DFT results

crystal & space group & functional & volume [Å³/atom] \\
\hline
Pt₂CuLi & Pmmm & HSE06 hybrid DFT & 14 \\